compound  space group  case  functional  remark  result
initially bare CoSi2(111), ending in a Si-Co-Si trilayer, after adsorbing 24.6 O per nm²  -  reaction H2O(g) → O(surface) + H2(g), 1.10 nm² cell  rev-vdW-DF2//r2SCAN+rVV10  not checked against measurements; a rebuilt layer, which a real surface needn't reach; the slab may be too thin  mean energy of reaction for building up this coverage from zero -1.54 eV
gaseous SiFClI  -  name: chlorofluoroiodosilyl radical  binary-encounter-Bethe (BEB) theory on G0W0 levels//ωB97X-D3(BJ)  not checked against measurements  kiz (Maxwellian, Te = 2 eV) 4e-16 m³/s; kiz (Maxwellian, Te = 3 eV) 3.2e-15 m³/s; kiz (Maxwellian, Te = 5 eV) 2e-14 m³/s; kiz (Maxwellian, Te = 10 eV) 9.5e-14 m³/s
non-crystalline Ta3N5  -  reaction Ta-N + H2 → Ta-H + H-N of one molecule with one Ta-N bond, one typical site with d(Ta–N) = 2.15 Å, CN(attacked Ta) = 6 N, CN(leaving N) = 4 Ta, ∠Ta–N–Ta = 77°, 103° and 163° to this bond  r2SCAN+rVV10  a learned potential made the glass; other bonds change too  zero-point contribution to the precursor-state energy (referenced to the gas-phase molecule and pristine glass) 0.23 eV
bare Ta(110) slab  -  surface Ta atom (bonded to 10 Ta, and to Cl and W of the adsorbate; 0.1 Å above the adsorbate-free surface's top heavy atom) beside the adsorbed product of the step WCl4* → WCl3* + Cl* (earlier: WCl5 dissociates at its bond to Cl), adsorbate coverage of 0.81 per nm²  r2SCAN+rVV10  the product may have lower forms  smallest bond length d(Ta–Ta) 2.79 Å; d_max(Ta–Ta) 3.48 Å; Ta–Cl(ads) bond length 2.64 Å; Ta–W(ads) bond length 2.69 Å
reaction C2* → 2 C* on Mo/Si-terminated tetragonal MoSi2(110)  -  -  rev-vdW-DF2  this method missed its lab check; a much lower path may exist  Ea from the adsorbed reactant 2.20 eV
TiN(111), with a full layer of NH in the places of the next N  -  C atom (in C7H13N2Ti; bonded to H, 2 C and Ti; one of 5 alike) of the adsorbed product of the step N-Ti(C5H5)(NMe2)2* + NH3 → N-Ti(C5H5)(NH2)(NMe2)* + HNMe2 (earlier: TiCp(NMe2)3 binds at N-H and loses NMe2 as HNMe2), coverage 1.08 per nm²  PBEsol ΔSCF on r2SCAN+rVV10 geometries  not checked against measurements; an idealized termination; the product may have lower forms; the hole is probably overscreened in this small cell; a charge-transfer final state, so the main line may lie higher  core-level C 1s binding-energy shift (relative to C bonded to H, 2 C and Ti in gaseous TiCp(NMe2)3, after adding the adsorbate-free surface's work function) -1.76 eV
the gas-phase dissociative ionization e⁻ + Hf(NHtBu)(OMe)3 → Hf(NHtBu)(OMe)2 + OCH3⁺ (rearranged) + 2 e⁻  -  -  PBE0-D3(BJ)//ωB97X-D3(BJ)  not checked against measurements  thermochemical reaction threshold ΔE(0 K) 12.28 eV
Mo2C  Pbcn  dissolved Re, rich limits set by the pure elements or spontaneous vacancies, ignoring other compounds  PBEsol on r2SCAN geometries  not checked against measurements  equilibrium interstitial diffusion activation energy Q in the Mo-rich limit, measured from its lowest-energy site 6.32 eV; equilibrium interstitial diffusion activation energy Q in the C-rich limit, measured from its lowest-energy site 6.62 eV
alpha-quartz SiO2  P3221  Zr on Si's site next to interstitial K, charge 0, spin 1/2, about C1 symmetry, nucleus: Zr with 4 O at 1.98 to 2.03 Å, part of the defect and with the most spin  HSE06 hybrid DFT  hardly checked against measurements for such a metal; this charge is never the stable one; much of the isotropic part may be the PAW potential's error; the isotropic part is numerically unsure by about 3 MHz; the orbital term is left out, and may be large; the isotropic part lacks core polarization  zirconium-91 principal hyperfine coupling (smallest in magnitude) -345 MHz; zirconium-91 principal hyperfine coupling (intermediate in magnitude) -352 MHz; zirconium-91 principal hyperfine coupling (largest in magnitude) -369 MHz
shorted FeCAP made of (001)-oriented Pca21 ZrO2 and Au(111) electrodes  -  8 cation layers thick, fcc Au strained to match the film, abrupt interfaces, single domain, polarization referenced to cubic fluorite  TASK on r2SCAN+rVV10 geometries  the same calculation in r2SCAN+rVV10 missed its lab check; an electrode reconstructed; includes any change in the interface's bonding  switching-induced shift of the electron injection barrier (P away from minus toward the electrode) -0.18 eV
a 2-atom Sn cluster on β-Si3N4(10-10) with 4.5 NH2 and 4.5 NH per nm²  -  lowest form found, unreacted with the surface  DFT (PBEsol)  the same calculation in r2SCAN+rVV10 missed its lab check; may include a change of the surface itself  average adatom–adatom binding energy per atom of the cluster, isolated-adatom reference (positive = attractive) 0.87 eV; energy cost of splitting off one atom as an isolated adatom 1.74 eV
amorphous InGaZnO_x (In/Ga/Zn molar ratio 5/1/3)  -  In atom (bonded to 5 O; 3.91 Å from the defect) at an O vacancy (charge 0; the missing O was bonded to 2 In and 2 Zn; nearest metals Zn at 1.6 Å, Zn at 1.7 Å, In at 2.0 Å, In at 2.3 Å and Ga at 3.3 Å)  LAK on r2SCAN geometries  such values missed their lab check, which had only other elements; a learned potential made the glass; the structure isn't a minimum in HSE06  ¹¹⁵In nuclear quadrupole coupling constant (C_Q) 236 MHz
reaction Ti(CH3CH(CH3)O)4* → Ti(CH3CH(CH3)O)3(CH3C(CH3)O)* + H* on Si-terminated C54-TiSi2(111) precovered with 7.7 Cl per nm²  -  simulation cell of 1.82 nm² in the surface plane  optB88-vdW//rev-vdW-DF2  the same calculation in rev-vdW-DF2 missed its lab check on clean surfaces' barriers; the surface itself rearranges; the layer rearranges into a higher form than its reference, and a lower one may exist; may include a further rebuilding of the surface; it binds differently on the clean surface  transition-state energy relative to that on the clean surface, both referenced to the gas phase 1.25 eV
hexagonal hafnium diboride  P6/mmm, no. 191  structure type AlB2, tensile axis ∥ [10-10], other σij = 0  r2SCAN meta-GGA  this method missed its lab check  ideal tensile strength (ITS, first local maximum in true stress) 35.4 GPa; theoretical strength as a fraction of the modulus of elasticity E 0.060
otherwise H-covered Si(110)  -  reaction Cl* + H* → HCl(g) (recombinative desorption) at two top atoms that face each other across a trough (Si-Cl and Ge-H), 1.25 nm² cell  RPBE//r2SCAN+rVV10  r2SCAN+rVV10 missed its lab check on barriers  activation energy 2.39 eV; Ea,rev (from adsorbed products) 0.07 eV; ΔE‡_overall, largest rise from any state to a subsequent one, desorption step included 2.39 eV
bulk Ga2O3  C2/m  etch reaction 1/2 Ga2O3(s) + 3 HCl(g) + 2 PEt3(g) → GaCl3(PEt3)2(g) + 1.5 H2O(g)  ωB97M-V//r2SCAN+rVV10  only r2SCAN+rVV10 has a lab check's verdict  net reaction energy per atom removed -2.24 eV
cubic ordered Mg0.125Zn0.875Se  F-43m, no. 216  Sc-for-Mg substitution, ordered phase of the alloy, optimal growth conditions for incorporation, chemical potentials of -2.4 eV (Sc) and -1.24 eV (Mg) relative to their elemental references  r2SCAN with HSE06 band edges + a polaron self-interaction correction  not checked against measurements  formation energy (charge 0, Fermi level at VBM) 1.65 eV
amorphous Ga-Zn-O with Ga:Zn = 1:1  -  Zn atom (bonded to 4 O; 3.52 Å from the defect) at interstitial H (charge +1; as a hydroxyl; nearest metals Zn at 2.5 Å, Ga at 2.5 Å, Ga at 2.5 Å, Ga at 2.6 Å and Zn at 2.8 Å)  HSE06 on r2SCAN geometries  such values missed their lab check; a learned potential made the glass; includes a lasting rearrangement of the glass  ⁶⁷Zn quadrupole coupling C_Q (eQV_zz/h) 19.4 MHz
monoclinic indium gallium zinc oxide  P2/m, no. 10  complex of a vacant Ga site and a W-for-In substitution, Ga and Zn ordered in rows, charge -1, spin 1/2, on the In site with 6 O at a mean 2.19 Å, about C1 symmetry, nucleus: W with 6 O at 1.80 to 2.10 Å, part of the defect and with the most spin  DD-PBE0 on HSE06 geometries  transition-metal guests' couplings missed their lab check; sensitive to the k-mesh; the orbital term is left out, and may be large; the isotropic part lacks core polarization  b(¹⁸³W) (hyperfine tensor with A∥ = a + 2b) -34.5 MHz
cubic gallium(III) antimonide  F-43m, no. 216  interstitial beryllium at the 90° Shockley partial with an gallium core, Burgers vector 1/6⟨112⟩, line along ⟨110⟩, glide plane (111), core structure: glide set, with the double-period reconstruction, one defect per 17.3 Å of line  r2SCAN meta-GGA  this method missed its lab check in Si; the core shifts or is rebuilt, so it depends on the defects' spacing  dislocation binding energy for a Fermi level 0.07 eV above the valence band maximum, positive if attractive 0.78 eV; dislocation binding energy for a Fermi level 0.37 eV above the valence band maximum, positive if attractive 0.61 eV
Mn monomer at a close-packed step on Pt(100)  -  -  transition-state theory on PBEsol with r2SCAN+rVV10's prefactor  the same calculation in r2SCAN+rVV10 missed its lab check on barriers  hopping rate per path for step descent at 25 °C 5.7e-06 s⁻¹; hopping rate per path for step descent at 100 °C 0.022 s⁻¹; hopping rate per path for step descent at 250 °C 270 s⁻¹; hopping rate per path for step descent at 400 °C 49000 s⁻¹
cubic wolfram  Im-3m, no. 229  fluorine atoms randomly occupying tungsten lattice sites, c = 6.0/100 per lattice site  r2SCAN on PBEsol geometries  many defects may have changed form on relaxing  rough proportion of the projected density of states (PDOS) at the Fermi energy due to tungsten 99 %; rough proportion of the projected density of states (PDOS) at the Fermi energy due to fluorine 1 %
MoOCl4(a) → MoCl4(a) + O(a) on the Mo(321) surface with a preadsorbed boron density of 16.2 atoms/nm²  -  simulation cell of 1.11 nm² in the surface plane  harmonic transition-state theory on r2SCAN+rVV10//rev-vdW-DF2  the same calculation in rev-vdW-DF2 missed its lab check on clean surfaces' barriers; the search may have missed a lower arrangement of the layer; the barrier may be far too high, as the top wasn't joined to the reactant; no saddle, as the path falls straight to the products; may be too fast, as any rise to the separated fragments isn't counted  log10 of the reaction probability per incident gas molecule at 300 °C 0.0
amorphous Hf2Si2O5N2  -  reaction Hf-O + H2 → Hf-H + H-O of one molecule with one Hf-O bond, at one 2.17 Å bond picked as typical, with the attacked Hf bonded to 6 O and 1 N, and the leaving O to 1 Si and 2 Hf at angles of 98° and 121° to the bond  PBE0-D3(BJ) on r2SCAN+rVV10 geometries  a learned potential made the glass; the attacked bond doesn't fully break  computed Eg (Γ point, TS) 5.27 eV; computed Eg (supercell, Γ, product state) 5.31 eV